Simulation summary

SnSi<sub>11</sub> (Pm, No. 6), Va<sub>Si</sub><sup>0</sup> defect (site 8 of 11), 24-atom simulation cell by HSE06 hybrid DFT → calculated E<sub>LUMO</sub> − E<sub>HOMO</sub> 0.000 eV
HgZn<sub>2</sub>SeTe<sub>2</sub> (P3m1, No. 156), Hg<sub>Zn</sub><sup>0</sup> defect (site 4 of 4), 36-atom simulation cell by r2SCAN meta-GGA → calculated E<sub>LUMO</sub> − E<sub>HOMO</sub> 0.022 eV
orthorhombic perovskite BaTiO<sub>3</sub>, Cd<sub>Ti</sub> defect, 1 of 8 replaced by LDA+U → calculated E<sub>LUMO</sub> − E<sub>HOMO</sub> 0.000 eV
wolframite-type NiWO<sub>4</sub>, Sb<sub>W</sub> defect, 1 of 4 replaced by HSE06 hybrid DFT (remark: not the ground state) → calculated E<sub>LUMO</sub> − E<sub>HOMO</sub> 1.250 eV, net spin magnetisation per cell 7 Bohr magnetons, largest on-site spin moment 1.750 Bohr magnetons
Ga<sub>6</sub>AsSb<sub>5</sub> (R3, No. 146), Pb<sub>Ga</sub> defect (site 4 of 4), 1 of 12 replaced by optB86b-vdW → calculated E<sub>LUMO</sub> − E<sub>HOMO</sub> 0.000 eV
In<sub>7</sub>P<sub>2</sub>As<sub>2</sub>Sb<sub>3</sub> (Cm, No. 8), Ge<sub>As</sub> defect (site 2 of 2), 1 of 6 replaced by r2SCAN meta-GGA → calculated E<sub>LUMO</sub> − E<sub>HOMO</sub> 0.000 eV
PrC3O6H3 (R3m), neutral O vacancy (2-fold site), 26-atom cell by HSE12s → calculated E<sub>LUMO</sub> − E<sub>HOMO</sub> 3.604 eV, net spin magnetisation per cell 4 Bohr magnetons, largest on-site spin moment 1.912 Bohr magnetons
Ni<sub>3</sub>V<sub>2</sub>O<sub>8</sub> (Cmce, No. 64), Pt<sub>Ni</sub> defect (site 2 of 2), 1 of 6 replaced by GW (G₀W₀@r2SCAN) → calculated E<sub>LUMO</sub> − E<sub>HOMO</sub> 1.585 eV
Hf<sub>2</sub>ZrSnSe<sub>8</sub> (P2/m, No. 10) by HSE06+D3(BJ) → calculated E<sub>LUMO</sub> − E<sub>HOMO</sub> 0.167 eV
alpha2-Ti<sub>3</sub>Al, Pb<sub>Ti</sub> defect, 1 of 18 replaced by DFT (PBEsol) → calculated E<sub>LUMO</sub> − E<sub>HOMO</sub> 0.000 eV
SrLa2SnO6 (R3), Ce substituting for La (site 2 of 2), 1 in 8 by RS-DDH → calculated E<sub>LUMO</sub> − E<sub>HOMO</sub> 3.378 eV, net spin magnetisation per cell 1 Bohr magnetons, largest on-site spin moment 0.976 Bohr magnetons
Ag<sub>3</sub>VS<sub>3</sub>Se (R3m, No. 160), Cd<sub>Ag</sub> defect, 1 of 12 replaced by GAM → calculated E<sub>LUMO</sub> − E<sub>HOMO</sub> 0.184 eV